| crystal | system | theory | remark | phonon thermal conductivity at room temperature with mean free paths limited to 20 nm by boundary scattering [W m⁻¹ K⁻¹] | phonon thermal conductivity at room temperature with mean free paths limited to 100 nm by boundary scattering [W m⁻¹ K⁻¹] | phonon thermal conductivity at room temperature with mean free paths limited to 1000 nm by boundary scattering [W m⁻¹ K⁻¹] |
|---|---|---|---|---|---|---|
| zinc-blende silicon carbide | Br substitutional on C, charge +1, no free-carrier scattering, 1e20 defects/cm³ | r2SCAN + T-matrix and Boltzmann transport | this method missed its lab check on dopants that give free carriers; the defect's scattering is probably a little low; may not be converged in the phonon mesh | 29.1 | 60.9 | 94.5 |